DFT results

## monoclinic Fe2CoPd8 [C2/m, No. 12], same cell size and shape as Fe2CoNi8
DFT (PBEsol) results
D(E) averaged from about 0.4 eV below to about 0.4 eV above E_F: 0.850 states/eV per atom
spin polarization ratio near the Fermi energy: -6.03 %
highest spin moment of any atom: 2.623 μ_B

## rhombohedral Ca3Ni7SiGe [R-3m, No. 166], ordered, space group R-3m, 100% unlike pairs
HSE06 hybrid DFT results
D(E) averaged from about 0.4 eV below to about 0.4 eV above E_F: 0.361 states/eV per atom

## rhombohedral La2Zn17 [R-3m, No. 166]
PBEsol+SOC results
D(E) averaged from about 0.4 eV below to about 0.4 eV above E_F: 0.269 states/eV per atom

## rhombohedral Ti4Ru3 [R-3, No. 148]
DFT (PBEsol) results
D(E) averaged from about 0.4 eV below to about 0.4 eV above E_F: 0.684 states/eV per atom

## orthorhombic NbPb2 [Fddd, No. 70]
r2SCAN meta-GGA results
D(E) averaged from about 0.4 eV below to about 0.4 eV above E_F: 0.536 states/eV per atom

## Ag5Te2Se [C2/c], +2.4% biaxial strain in the (001) plane
DFT (PBEsol) results
remark: doubtful: the average over energy may be far from the value at the Fermi level itself, and can even change the other way
D(E) averaged from about 0.4 eV below to about 0.4 eV above E_F: 0.366 states/eV per atom

## triclinic CuMoSe4 [P-1, No. 2], ordered, space group P-1, 67% unlike pairs
DFT (PBEsol) results
remark: doubtful: a label or description may not fit the structure that was computed
D(E) averaged from about 0.4 eV below to about 0.4 eV above E_F: 0.545 states/eV per atom
energy relative to the P-1 ordering with 0% unlike pairs: 5.370 meV/atom

## orthorhombic BaHg2 [Imma, No. 74]
r2SCAN meta-GGA results
D(E) averaged from about 0.4 eV below to about 0.4 eV above E_F: 0.665 states/eV per atom

## tetragonal Cu4IrNiAl6 [P4mm, No. 99]
DFT (PBEsol) results
D(E) averaged from about 0.4 eV below to about 0.4 eV above E_F: 0.259 states/eV per atom

## Ta4ReTe10 [Cm], +2% biaxial strain in the (001) plane
rVV10 results
D(E) averaged from about 0.4 eV below to about 0.4 eV above E_F: 0.561 states/eV per atom
strain energy: 5.246 meV/atom
⟨σ_∥⟩ (tension positive): 1.498 GPa

## orthorhombic TaRuAl [Amm2, No. 38]
DFT-LDA results
D(E) averaged from about 0.4 eV below to about 0.4 eV above E_F: 0.845 states/eV per atom

## rhombohedral Pd3Pt2Ni3 [R3m, No. 160], ISPIN = 1
DFT (PBEsol) results
D(E) averaged from about 0.4 eV below to about 0.4 eV above E_F: 1.970 states/eV per atom
E − E(FM start): 61.75 meV per Ni atom